First-principles data

r2SCAN+SOC run on tetragonal CuNb2 (I4/mcm), (101)-oriented surface, slab thickness = 7.6 Å finished: work function Φ = 4.13 eV
r2SCAN meta-GGA run on AuCu4 (I4/mmm), (110) surface, 3.8 Å film finished: electronic density of states near the Fermi level (within about 0.2 eV) = 0.353 states/eV per atom
AM05 run on AsFSrZn, film with its surfaces parallel to the (100) planes, film thickness ~8 Å finished: electron affinity (EA) = 1.95 eV
DFT-LDA run on Ag5CuAl4 (Pm), Au substituting for Ag (site 4 of 5), 1 in 20 finished: electronic density of states near the Fermi level (within about 0.4 eV) = 0.264 states/eV per atom
optPBE-vdW run on Hf23WO6 (C2) finished: electronic density of states near the Fermi level (within about 0.4 eV) = 0.629 states/eV per atom
GGA-PBEsol run on orthorhombic BaGe2La (Cmcm) finished: theoretical E_gap = 0.00 eV
r2SCAN meta-GGA run on monoclinic Ge5Ni5Pt3Si3 (Cm), neutral missing Ge atom (site 2 of 4), 32-site supercell (remark: doubtful: the average over energy may be far from the value at the Fermi level itself, and can even change the other way) finished: electronic density of states near the Fermi level (within about 0.4 eV) = 0.316 states/eV per atom
r2SCAN+SOC run on ZrPtSe2Te2 (P3m1), Bi substituting for Se (next to 3 Zr), 1 in 8 (remark: doubtful: it includes the strain energy of another functional's geometry) finished: energy of substitution = 2.35 eV
GGA-PBEsol run on tetragonal Co8Ge4Li3Zn (I4/mmm) finished: ΔH_f = -0.09 eV atom⁻¹
r2SCAN+rVV10 run on Mg2Pb5S5Se2 (Cm), neutral Se-on-Pb antisite (site 5 of 5), 42-atom cell finished: theoretical largest spacing between adjacent energy levels near the Fermi level = 0.580 eV, theoretical highest occupied to lowest unoccupied eigenvalue gap = 0.580 eV
LAK run on hexagonal ordered Ge1.5Si1.5N4 (P-6), neutral interstitial F, relative to the pure elements, supercell of 28 atoms (remark: doubtful: it includes the strain energy of another functional's geometry) finished: E_form = -0.55 eV
r2SCAN+D3(BJ) run on InBiO2 (P63/mmc), (10-10) surface, 8.7 Å film (remark: doubtful) finished: work function Φ = 4.21 eV
HSE06 hybrid DFT run on orthorhombic Cu2SiTe3 (Imm2), (100)-oriented surface, slab thickness = 4.2 Å finished: ionization potential (IP) = 5.22 eV
HSE06 hybrid DFT run on trigonal C2HfSc3Sn2 (P3m1) (remark: doubtful: it includes the strain energy of another functional's geometry) finished: ΔH_f = -0.84 eV atom⁻¹
vdW-DF-cx run on monoclinic BaO8P2Si (C2/m), substitutional S impurity at the O site (4-fold site), 1 of 24 replaced finished: theoretical largest spacing between adjacent energy levels near the Fermi level = 5.154 eV, theoretical highest occupied to lowest unoccupied eigenvalue gap = 5.154 eV
r2SCAN meta-GGA run on orthorhombic InPd3 (Pmmn) finished: cell length a = 4.611 Å, b-axis length = 5.812 Å, unit-cell parameter c = 4.774 Å
HSE06 hybrid DFT run on monoclinic Ag2CdSeSnTe3 (Cm) finished: Te–neighbour distance averaged over the 4 closest atoms = 2.804 Å
DFT-LDA run on tetragonal Al2InIr3 (P4/mmm), neutral interstitial N, 24-site supercell finished: electronic density of states near the Fermi level (within about 0.4 eV) = 0.285 states/eV per atom
SCAN+rVV10 run on monoclinic NbS2Se2Sn (C2/m), freestanding sheet, N = 2 layers finished: electronic density of states near the Fermi level (within about 0.2 eV) = 0.430 states/eV per atom
GGA-PBEsol run on cubic SeZn, substitutional Mn impurity at the Zn site, 1 of 16 replaced finished: total magnetic moment per cell = 5 μ_B, max. atomic spin moment m_s = 4.181 μ_B
r2SCAN meta-GGA run on wolframite-type MgMoO4 (P2/c), (110) surface, 3.6 Å film finished: electron affinity (EA) = 3.22 eV
HSE06 hybrid DFT run on tetragonal Cu2TiW5 (P-4m2) finished: average volume per atom = 14.9 Å3/atom
r2SCAN meta-GGA run on tetragonal Mg2N2Zn (I4/mmm), (100)-oriented surface, slab thickness = 4.7 Å finished: surface energy σ = 1.91 J/m2
HSEsol+SOC run on tetragonal HfMgZn (P4/nmm), (100)-oriented surface, slab thickness = 8.0 Å (remark: doubtful: it includes the strain energy of another functional's geometry) finished: surface energy σ = 1.52 J/m2